Computed values

1. LiTaO3 (#161), structure type LiNbO3, uniaxial strain ⊥ (10-10), laterally clamped: DFT (r2SCAN) true tensile stress at 9% strain 13.2 GPa, true tensile stress at 9.4% strain 13.0 GPa, true tensile stress at 9.8% strain 12.9 GPa, true tensile stress at 10.5% strain 12.7 GPa, true tensile stress at 12% strain 12.3 GPa
2. Al2O3 (R-3c), corundum-type structure, in tension along [10-10], other stresses relaxed: DFT (PBEsol) true tensile stress at 1% strain 3.87 GPa, true tensile stress at 2.5% strain 9.32 GPa, true tensile stress at 5% strain 17.2 GPa, true tensile stress at 7.5% strain 23.6 GPa, true tensile stress at 10% strain 27.8 GPa, true tensile stress at 11.5% strain 28.5 GPa
3. AlN (P63mc), wurtzite structure, under a constant hydrostatic pressure of 4 GPa, in tension along [2-1-10], other stresses relaxed, stress and strain counted from the hydrostatic state: DFT (r2SCAN) true tensile stress at 1% strain 3.47 GPa, true tensile stress at 2.5% strain 8.35 GPa, true tensile stress at 5% strain 15.7 GPa, true tensile stress at 7.5% strain 22.0 GPa, true tensile stress at 10% strain 27.5 GPa, true tensile stress at 12.5% strain 31.9 GPa
4. Ga2O3 (#12), β-Ga2O3 structure, b < c < a, β = 104°, uniaxial tensile stress along [100]: DFT (PBEsol) true tensile stress at 1% strain 1.37 GPa, true tensile stress at 2.5% strain 3.50 GPa, true tensile stress at 5% strain 6.79 GPa, true tensile stress at 7.5% strain 9.64 GPa, true tensile stress at 8.8% strain 10.6 GPa, true tensile stress at 10% strain 11.3 GPa
5. W (#229), uniaxial tension along [100] superimposed on a constant hydrostatic pressure of 8 GPa, other stress components relaxed, stress and strain relative to the hydrostatic state: DFT (PBEsol) true tensile stress at 1% strain 4.51 GPa, true tensile stress at 2.5% strain 10.7 GPa, true tensile stress at 5% strain 19.5 GPa, true tensile stress at 7.5% strain 26.2 GPa, true tensile stress at 10% strain 30.3 GPa, true tensile stress at 12.5% strain 31.6 GPa
6. NbN (Fm-3m), in tension along [111], other stresses relaxed: DFT (PBEsol) (remark: in r2SCAN the structure is unstable, or nearly so, even before it's strained) true tensile stress at 12.5% strain 21.7 GPa, true tensile stress at 15% strain 26.7 GPa, true tensile stress at 17.5% strain 33.5 GPa, true tensile stress at 20% strain 41.2 GPa, true tensile stress at 22.5% strain 49.2 GPa, true tensile stress at 25% strain 57.3 GPa
7. Ru (P63/mmc), in tension along [10-11], other stresses relaxed: DFT (r2SCAN) true tensile stress at 1% strain 4.91 GPa, true tensile stress at 2.5% strain 11.7 GPa, true tensile stress at 5% strain 21.1 GPa, true tensile stress at 7.5% strain 27.3 GPa, true tensile stress at 8.8% strain 28.9 GPa, true tensile stress at 10% strain 29.4 GPa
8. Ir (Fm-3m), in uniaxial strain normal to (110), lateral lattice held: DFT (PBEsol) true tensile stress at 1.2% strain 8.29 GPa, true tensile stress at 3% strain 18.8 GPa, true tensile stress at 6% strain 32.0 GPa, true tensile stress at 9% strain 40.8 GPa